{"formula": "InTl2GaSe4", "sg": "P2/m, no. 10", "case": "+1% biaxial strain in the (001) plane", "xc": "PET-OMAD-S (machine-learned potential)", "strain energy E_s [meV per atom]": 1.318, "average in-plane stress (tensile positive) [GPa]": 0.832}
{"formula": "Bi2Te2S", "sg": "R-3m", "case": "+3.6% biaxial strain in the (0001) plane", "xc": "PET-OMAD-S+D3(BJ) (machine-learned potential)", "strain energy E_s [meV per atom]": 12.62, "average in-plane stress (tensile positive) [GPa]": 1.797}
{"formula": "K4HgCS", "sg": "R3m, no. 160", "case": "+1% biaxial strain in the (0001) plane", "xc": "DFT (PBE)", "strain energy E_s [meV per atom]": 0.905, "average in-plane stress (tensile positive) [GPa]": 0.455}
{"formula": "Pt4Pd", "sg": "R-3m, no. 166", "case": "+1.6% biaxial strain in the (0001) plane", "xc": "PET-MAD-S 1.6 (machine-learned potential)", "strain energy E_s [meV per atom]": 4.583, "average in-plane stress (tensile positive) [GPa]": 2.988}
{"formula": "GaS", "case": "two-dimensional crystal, +1.6% uniaxial strain in its plane, at right angles to a shortest lattice vector, other dimensions held", "xc": "PET-OMat-S (machine-learned potential)", "strain energy E_s [meV per atom]": 1.804, "2D uniaxial stress σ (positive in tension) [N/m]": 1.231}
{"formula": "Hg2SSe", "sg": "Cm, no. 8", "case": "+1.6% biaxial strain in the (010) plane", "xc": "PET-OMAD-S (machine-learned potential)", "strain energy E_s [meV per atom]": 3.125, "average in-plane stress (tensile positive) [GPa]": 1.142}
{"formula": "PdNiIn3", "sg": "P3m1, no. 156", "case": "-0.75% uniaxial strain along [0001]", "xc": "DFT (PBEsol)", "remark": "doubtful", "strain energy E_s [meV per atom]": 0.668}
{"formula": "rutile VO2", "sg": "P42/mnm", "case": "+2.4% biaxial strain in the (001) plane", "xc": "SevenNet-0 (machine-learned potential)", "strain energy E_s [meV per atom]": 4.730, "average in-plane stress (tensile positive) [GPa]": 2.655}
{"formula": "Sc3BSn", "sg": "Pm-3m, no. 221", "case": "-2% uniaxial strain along [111]", "xc": "DFT (PBE)", "strain energy E_s [meV per atom]": 3.837, "σ_uniaxial (tensile > 0) [GPa]": -3.007}
{"formula": "tetragonal perovskite BaTiO3", "case": "+1.2% biaxial strain in the (110) plane", "xc": "r2SCAN meta-GGA", "strain energy E_s [meV per atom]": 3.103, "average in-plane stress (tensile positive) [GPa]": 3.116}
{"formula": "carobbiite (KF)", "case": "+0.8% biaxial strain in the (001) plane", "xc": "MACE-MPA-0 (machine-learned potential)", "strain energy E_s [meV per atom]": 0.542, "average in-plane stress (tensile positive) [GPa]": 0.535}
{"formula": "T1-phase NaNbO3", "case": "-4.5% biaxial strain in the (001) plane", "xc": "DFT (PBEsol)", "strain energy E_s [meV per atom]": 46.00, "average in-plane stress (tensile positive) [GPa]": -14.88}
{"formula": "Ba2LaNbO6", "sg": "C2/m, no. 12", "case": "-2% biaxial strain in the (001) plane", "xc": "DFT (PBEsol)", "strain energy E_s [meV per atom]": 7.226, "average in-plane stress (tensile positive) [GPa]": -3.572}
{"formula": "ZrTiSn2S8", "case": "two-dimensional crystal, +3% biaxial strain in its plane", "xc": "PET-OMat-S (machine-learned potential)", "strain energy E_s [meV per atom]": 15.73, "mean normal membrane stress (tension positive) [N/m]": 2.038}
{"formula": "β-BeO", "case": "-1% biaxial strain in the (001) plane", "xc": "PBEsol+D3", "strain energy E_s [meV per atom]": 1.855, "average in-plane stress (tensile positive) [GPa]": -3.917}
{"formula": "T2-MgAl2C2", "case": "-2.4% biaxial strain in the (11-20) plane", "xc": "DFT (PBEsol)", "strain energy E_s [meV per atom]": 13.26, "average in-plane stress (tensile positive) [GPa]": -7.846}
{"formula": "InGa2P3", "sg": "P3m1, no. 156", "case": "-1.2% biaxial strain in the (11-20) plane", "xc": "DFT (PBE)", "strain energy E_s [meV per atom]": 3.127, "average in-plane stress (tensile positive) [GPa]": -1.860}
{"formula": "Ga3Al3N5P", "sg": "Cm, no. 8", "case": "+3% biaxial strain in the (001) plane, other dimensions held", "xc": "MACE-MPA-0 (machine-learned potential)", "strain energy E_s [meV per atom]": 21.82, "average in-plane stress (tensile positive) [GPa]": 8.677}
{"formula": "zincblende InP", "case": "+2.4% biaxial strain in the (001) plane, other dimensions held", "xc": "GFN1-xTB (tight binding)", "strain energy E_s [meV per atom]": 13.20, "average in-plane stress (tensile positive) [GPa]": 3.132}
{"formula": "NbTi3Si2Ge2", "sg": "Pmmm, no. 47", "case": "+2.25% uniaxial strain along [010]", "xc": "DFT (PBEsol)", "strain energy E_s [meV per atom]": 2.529, "σ_uniaxial (tensile > 0) [GPa]": 2.977}
{"formula": "KSrCO3F", "sg": "P-6m2, no. 187", "case": "+3% uniaxial strain along [0001]", "xc": "DFT-LDA", "strain energy E_s [meV per atom]": 5.115, "σ_uniaxial (tensile > 0) [GPa]": 3.486}
{"formula": "CdMn4S5", "sg": "R-3m, no. 166", "case": "+1.5% biaxial strain in the (0001) plane", "xc": "MACE-MPA-0 (machine-learned potential)", "strain energy E_s [meV per atom]": 2.011, "average in-plane stress (tensile positive) [GPa]": 1.211}
{"formula": "Cd2TeSe", "sg": "P-4m2, no. 115", "case": "-1.5% biaxial strain in the (001) plane", "xc": "PBEsol+D3(BJ)", "strain energy E_s [meV per atom]": 1.780, "average in-plane stress (tensile positive) [GPa]": -0.596}
{"formula": "Sc2TaVO8", "sg": "I-4, no. 82", "case": "+3% biaxial strain in the (001) plane, other dimensions held", "xc": "PET-MAD-S 1.6 (machine-learned potential)", "strain energy E_s [meV per atom]": 24.54, "average in-plane stress (tensile positive) [GPa]": 11.16}